Calculated properties

Q: What does TPSS give for cubic Cr4MnVO8 [F-43m, no. 216] (remark: not the ground state; doubtful: it includes the strain energy of another functional's geometry)?
A: The E_mix (ref. Cr2VO4 and Cr2MnO4, both Fd-3m) is 135.2 meV/atom.